First-principles data

Crystal	Functional	Energy relative to the initial configuration [eV]
Si: the Si(001) surface with 4 O added, structure 0f8189	PBEsol	-2.12